compound & space group & method & result \\
\hline
Sc$_4$CS & Imma, No. 74 & r2SCAN & imaginary dielectric function ε$_2$ (interband only) at 0.5 eV 31; imaginary dielectric function ε$_2$ (interband only) at 0.75 eV 30; imaginary dielectric function ε$_2$ (interband only) at 1 eV 19; imaginary dielectric function ε$_2$ (interband only) at 1.25 eV 18; imaginary dielectric function ε$_2$ (interband only) at 1.5 eV 17; imaginary dielectric function ε$_2$ (interband only) at 2 eV 10 \\
La2Rh6B & Fm-3m & r2SCAN & imaginary dielectric function ε$_2$ (interband only) at 0.5 eV 53; imaginary dielectric function ε$_2$ (interband only) at 0.75 eV 34; imaginary dielectric function ε$_2$ (interband only) at 1 eV 21; imaginary dielectric function ε$_2$ (interband only) at 1.25 eV 27; imaginary dielectric function ε$_2$ (interband only) at 1.5 eV 26; imaginary dielectric function ε$_2$ (interband only) at 2 eV 15 \\
Cu$_2$CoTe$_3$ & C2/m, No. 12 & r2SCAN & imaginary dielectric function ε$_2$ (interband only) at 3 eV 7.3; imaginary dielectric function ε$_2$ (interband only) at 5 eV 8.1 \\
ZrFeCoSn & F$\bar{4}$3m, No. 216 & r2SCAN & imaginary dielectric function ε$_2$ (interband only) at 3 eV 18; imaginary dielectric function ε$_2$ (interband only) at 5 eV 11 \\
HfPt$_2$Zn$_3$ & P6/mmm, No. 191 & r2SCAN & imaginary dielectric function ε$_2$ (interband only) at 0.5 eV 45; imaginary dielectric function ε$_2$ (interband only) at 0.75 eV 17; imaginary dielectric function ε$_2$ (interband only) at 1 eV 21; imaginary dielectric function ε$_2$ (interband only) at 1.25 eV 24; imaginary dielectric function ε$_2$ (interband only) at 1.5 eV 24; imaginary dielectric function ε$_2$ (interband only) at 2 eV 14 \\
AgTi$_3$S$_6$ & R$\bar{3}$, No. 148 & r2SCAN & imaginary dielectric function ε$_2$ (interband only) at 3 eV 4.7; imaginary dielectric function ε$_2$ (interband only) at 5 eV 8.4 \\
NdOs4As12 & Im-3 & r2SCAN & imaginary dielectric function ε$_2$ (interband only) at 0.5 eV 11; imaginary dielectric function ε$_2$ (interband only) at 0.75 eV 3.2; imaginary dielectric function ε$_2$ (interband only) at 1 eV 4.3; imaginary dielectric function ε$_2$ (interband only) at 1.25 eV 4.5; imaginary dielectric function ε$_2$ (interband only) at 1.5 eV 13; imaginary dielectric function ε$_2$ (interband only) at 2 eV 13 \\
Nb$_4$ZnGe & P4/mcc, No. 124 & r2SCAN & imaginary dielectric function ε$_2$ (interband only) at 0.5 eV 63; imaginary dielectric function ε$_2$ (interband only) at 0.75 eV 43; imaginary dielectric function ε$_2$ (interband only) at 1 eV 37; imaginary dielectric function ε$_2$ (interband only) at 1.25 eV 36; imaginary dielectric function ε$_2$ (interband only) at 1.5 eV 34; imaginary dielectric function ε$_2$ (interband only) at 2 eV 27 \\
Ba$_2$CaReO$_6$ & Fm$\bar{3}$m, No. 225 & r2SCAN & imaginary dielectric function ε$_2$ (interband only) at 3 eV 0.32; imaginary dielectric function ε$_2$ (interband only) at 5 eV 3.1 \\
Ca$_3$In$_2$ & C2/c, No. 15 & r2SCAN & imaginary dielectric function ε$_2$ (interband only) at 0.5 eV 39; imaginary dielectric function ε$_2$ (interband only) at 0.75 eV 35; imaginary dielectric function ε$_2$ (interband only) at 1 eV 33; imaginary dielectric function ε$_2$ (interband only) at 1.25 eV 41; imaginary dielectric function ε$_2$ (interband only) at 1.5 eV 23; imaginary dielectric function ε$_2$ (interband only) at 2 eV 12 \\
Sr2TlSi2 & Cmmm & r2SCAN & imaginary dielectric function ε$_2$ (interband only) at 0.5 eV 11; imaginary dielectric function ε$_2$ (interband only) at 0.75 eV 13; imaginary dielectric function ε$_2$ (interband only) at 1 eV 15; imaginary dielectric function ε$_2$ (interband only) at 1.25 eV 9.0; imaginary dielectric function ε$_2$ (interband only) at 1.5 eV 12; imaginary dielectric function ε$_2$ (interband only) at 2 eV 10 \\
Mg$_5$Pt$_2$Ga$_5$ & C2/m, No. 12 & r2SCAN & imaginary dielectric function ε$_2$ (interband only) at 0.5 eV 83; imaginary dielectric function ε$_2$ (interband only) at 0.75 eV 60; imaginary dielectric function ε$_2$ (interband only) at 1 eV 50; imaginary dielectric function ε$_2$ (interband only) at 1.25 eV 42; imaginary dielectric function ε$_2$ (interband only) at 1.5 eV 32; imaginary dielectric function ε$_2$ (interband only) at 2 eV 21 \\
Hf4C3S & P63/mmc & r2SCAN & imaginary dielectric function ε$_2$ (interband only) at 0.5 eV 52; imaginary dielectric function ε$_2$ (interband only) at 0.75 eV 36; imaginary dielectric function ε$_2$ (interband only) at 1 eV 34; imaginary dielectric function ε$_2$ (interband only) at 1.25 eV 31; imaginary dielectric function ε$_2$ (interband only) at 1.5 eV 24; imaginary dielectric function ε$_2$ (interband only) at 2 eV 12 \\
Ba2AuBi5 & I4mm & r2SCAN+rVV10 & imaginary dielectric function ε$_2$ (interband only) at 3 eV 8.1; imaginary dielectric function ε$_2$ (interband only) at 5 eV 5.6 \\
Ti$_8$Mo$_2$Rh & C2/m, No. 12 & r2SCAN & imaginary dielectric function ε$_2$ (interband only) at 3 eV 18; imaginary dielectric function ε$_2$ (interband only) at 5 eV 9.9 \\
β-HgS & F$\bar{4}$3m, No. 216 & r2SCAN+rVV10 & imaginary dielectric function ε$_2$ (interband only) at 0.5 eV 4.0; imaginary dielectric function ε$_2$ (interband only) at 0.75 eV 3.6; imaginary dielectric function ε$_2$ (interband only) at 1 eV 3.4; imaginary dielectric function ε$_2$ (interband only) at 1.25 eV 3.3; imaginary dielectric function ε$_2$ (interband only) at 1.5 eV 3.3; imaginary dielectric function ε$_2$ (interband only) at 2 eV 3.6 \\